Simulation summary

crystal & symmetry & case & functional & remark & result \\
\hline
β-Ga2O3 & C2/m & In on Ga's site next to Zr on Ga's site, charge +1, on the Ga site with 6 O at 1.94 to 2.07 Å & DFT-r2SCAN & - & mean Bader charge per atom for 2 O atoms lying 1.4 Å from the defect center -1.34 e; mean Bader charge per atom for 2 O atoms lying 2.5 Å from the defect center -1.30 e; mean Bader charge per atom for 2 O atoms lying 2.6 Å from the defect center -1.31 e; Bader charge on a single Ga atom at 2.7 Å from the defect centre 2.00 e; Bader charge on a single Ga atom at 2.8 Å from the defect centre 2.00 e; mean Bader charge per atom for 2 O atoms lying 3.3 Å from the defect center -1.31 e \\
monoclinic HfO$_{2}$ & - & Sc–Sn defect pair (ScHf–SnHf), charge -1 & DFT-r2SCAN & - & Bader charge on a single O atom at 0.9 Å from the defect centre -1.32 e; mean Bader charge per atom for 2 O atoms lying 2.2 Å from the defect center -1.29 e; Bader charge on a single O atom at 2.4 Å from the defect centre -1.29 e; mean Bader charge per atom for 2 O atoms lying 2.8 Å from the defect center -1.35 e; Bader charge on a single Hf atom at 3.0 Å from the defect centre 2.64 e; mean Bader charge per atom for 2 O atoms lying 3.0 Å from the defect center -1.35 e \\
m-ZrO$_{2}$ & - & Ga–Nb defect pair (GaZr–NbZr), charge 0 & DFT-r2SCAN & - & mean Bader charge per atom for 2 O atoms lying 3.0 Å from the defect center -1.27 e; Bader charge on a single Zr atom at 3.1 Å from the defect centre 2.67 e; mean Bader charge per atom for 2 O atoms lying 3.2 Å from the defect center -1.31 e; mean Bader charge per atom for 2 O atoms lying 3.8 Å from the defect center -1.33 e; Bader charge on a single Zr atom at 4.4 Å from the defect centre 2.67 e; Bader charge on a single Zr atom at 5.2 Å from the defect centre 2.67 e \\
zircon-type ZrSiO$_{4}$ & - & F–vacancy defect pair (FO–VZr), charge -1 & DFT-r2SCAN & - & Bader charge on a single O atom at 3.1 Å from the defect centre -0.85 e; 2-atom average QTAIM charge for the lower-valued of 2 kinds of O site 3.3 Å from the defect centre -1.49 e; net Bader charge of one oxygen atom located 3.3 Å from the center of the defect, for the higher-valued of 2 kinds of site there -1.41 e; mean Bader charge per atom for 3 O atoms lying 3.5 Å from the defect center -1.49 e; Bader charge on a single Zr atom at 3.5 Å from the defect centre 2.74 e \\
HfZrO$_{4}$ & Pc & Ga–vacancy defect pair (GaHf–VO), polar orthorhombic phase, Hf and Zr in alternate (001) planes, charge -3, on the O site with 2 Hf at 2.04 to 2.14 Å and 1 Zr at 2.17 Å & DFT-r2SCAN & - & Bader charge on a single O atom at 2.1 Å from the defect centre -1.32 e; Bader charge on a single O atom at 2.3 Å from the defect centre -1.31 e; mean Bader charge per atom for 2 O atoms lying 2.8 Å from the defect center -1.29 e; Bader charge on a single Hf atom at 2.8 Å from the defect centre 2.40 e; Bader charge on a single O atom at 3.0 Å from the defect centre -1.33 e; Bader charge on a single Zr atom at 3.0 Å from the defect centre 2.50 e \\
cubic Sc$_{2}$O$_{3}$ & - & Zr–vacancy defect pair (ZrSc–VO), charge -1, on the Sc site with 6 O at 2.08 to 2.16 Å, atom: O with 3 Sc at 2.07 to 2.16 Å and 1 Zr at 2.28 Å, 2.3 Å from the defect & DFT-r2SCAN & the vacancy's electrons may be shared out unevenly & net Bader charge on O in the ground state -1.39 e; defect-induced change in the Bader charge on oxygen -0.01 e \\
hydroxylated hexagonal La2O3(0001), with 10.0 OH per nm² & - & surface O atom (bonded to H and 3 La, and to Mo of the adsorbate; donating an H bond to Cl; 0.1 Å below the adsorbate-free surface's top heavy atom) beside intact adsorbed MoO2Cl2, coverage 0.83 per nm² & r2SCAN on r2SCAN+rVV10 geometries & one of several forms of this termination; the surface is metastable, as it has a lower form; partly dissociated, with a bond stretched by over 18%; a bond of the surface opens & net Bader charge of the oxygen atom in the ground state -1.36 e \\
alpha-quartz SiO2 & P3221 & Ga on Si's site next to interstitial K, charge 0 & DFT-r2SCAN & - & O QTAIM charge (single atom, 3.1 Å from the defect centre, lower-valued of 2 site types there) -1.63 e; net Bader charge of one oxygen atom located 3.1 Å from the center of the defect, for the higher-valued of 2 kinds of site there -1.48 e; Bader charge on a single O atom at 3.4 Å from the defect centre -1.64 e; Bader charge on a single O atom at 3.6 Å from the defect centre -1.64 e; Bader charge on a single O atom at 3.7 Å from the defect centre -1.63 e; Bader charge on a single O atom at 3.9 Å from the defect centre -1.64 e \\
bare Cu2O(111) & - & surface O atom (bonded to 3 Cu, and to Si of the adsorbate; 0.1 Å above the adsorbate-free surface's top heavy atom) beside reacted Si(nPr)Cl3 (split into C3H7Cl2Si (on Cu and O) and Cl (on Cu)), coverage 0.81 per nm² & r2SCAN on r2SCAN+rVV10 geometries & another termination may be more stable; the surface is metastable, as it has a lower form; includes a rearrangement of the slab; other products may be lower & net Bader charge of the oxygen atom in the ground state -1.43 e; final-state Bader charge of O, including the core-hole charge -0.90 e \\
alpha-Al$_{2}$O$_{3}$ & R-3c & Y–O defect pair (Y$_{\mathrm{Al}}$–O$_{\mathrm{i}}$), charge 0 & DFT-r2SCAN & - & Bader charge on a single O atom at 3.4 Å from the defect centre -1.67 e; Bader charge on a single Al atom at 3.7 Å from the defect centre 2.51 e; Bader charge on a single O atom at 3.7 Å from the defect centre -1.65 e; Bader charge on a single O atom at 3.9 Å from the defect centre -1.66 e \\
rutile TiO$_{2}$ & - & substitutional Ta impurity at the Ti site (TaTi), charge +1, atom: O with 1 Ta at 1.97 Å and 2 Ti at 2.00 Å, 2.0 Å from the defect & DFT-r2SCAN & - & net Bader charge on O in the ground state -1.20 e; defect-induced change in the Bader charge on oxygen -0.03 e \\
clean Ir(111) surface & - & O atom (bonded to C and Ir; one of 3 alike) of intact adsorbed Ir(acac)3, coverage 0.63 per nm² & r2SCAN on r2SCAN+rVV10 geometries & - & net Bader charge of the oxygen atom in the ground state -1.10 e; peak-to-peak variation of the initial-state oxygen 1s shift among like atoms 0.34 eV \\
β-Si$_{3}$N$_{4}$(0001) (6.0 OH/nm², 6.0 NH/nm²) & - & surface O atom (bonded to Si, and to Al of the adsorbate; accepting an H bond from N; 0.1 Å below the adsorbate-free surface's top heavy atom) beside intact adsorbed AlMe2Cl, coverage 0.67 per nm² & r2SCAN on r2SCAN+rVV10 geometries & the surface is metastable, as it has a lower form; a bond of the surface opens & net Bader charge of the oxygen atom in the ground state -1.62 e; final-state Bader charge of O, including the core-hole charge -0.93 e \\
bare Mo(110) & - & O atom (bonded to C and Hf, and to Mo of the surface; one of 3 alike) of intact adsorbed Hf(OtBu)4, coverage 0.65 per nm² & r2SCAN on r2SCAN+rVV10 geometries & - & net Bader charge of the oxygen atom in the ground state -1.22 e; final-state Bader charge of O, including the core-hole charge -0.76 e; ΔN$_{Bader}$ of the adsorbate (core-hole state minus ground state, overestimates charge transfer) 0.60; peak-to-peak variation of the initial-state oxygen 1s shift among like atoms 0.24 eV \\
rhombohedral LaAlO$_{3}$ & R-3c & Ca–Si defect pair (CaLa–SiAl), charge 0 & DFT-r2SCAN & - & Bader charge on a single O atom at 3.9 Å from the defect centre -1.57 e; Bader charge on a single O atom at 4.1 Å from the defect centre -1.56 e; Bader charge on a single O atom at 4.3 Å from the defect centre -1.56 e \\
clean Cu(111) surface & - & O atom (bonded to C and Sn) of intact adsorbed Sn(OMe)4, coverage 1.14 per nm² & r2SCAN on r2SCAN+rVV10 geometries & partly dissociated, with a bond stretched by over 18%; a charge-transfer final state, so the main line may lie higher & final-state Bader charge of O, including the core-hole charge -0.71 e; ΔN$_{Bader}$ of the adsorbate (core-hole state minus ground state, overestimates charge transfer) 0.68 \\
α-quartz GeO2 & P3121 & Al on Ge's site next to F on O's site, charge 0, atom: O with 1 Al at 1.70 Å and 1 Ge at 1.72 Å, 1.7 Å from the defect & DFT-r2SCAN & - & net Bader charge on O in the ground state -1.42 e; defect-induced change in the Bader charge on oxygen -0.16 e \\